First-principles data

r²SCAN+D3(BJ) predicts that La2AlGaO6 (C2/m) has an E_form of -3.35 eV atom⁻¹.